{"compound": "protonolysis reaction Rh(CH2CHCH2)(CO)2(g) + HCOOH(g) → Rh(HCOO)(CO)2(g) + CH3CHCH2(g)", "method": "transition-state theory with Eckart tunneling on ωB97M-V//ωB97X-D3(BJ)", "remark": "this method missed its lab check on rates; part of the path wasn't followed, so the barrier may be higher", "log10(k∞/cm³ molecule⁻¹ s⁻¹) at 100 °C": -24.3, "log10(k∞/cm³ molecule⁻¹ s⁻¹) at 200 °C": -22.4, "log10(k∞/cm³ molecule⁻¹ s⁻¹) at 300 °C": -21.1, "log10(k∞/cm³ molecule⁻¹ s⁻¹) at 400 °C": -20.2}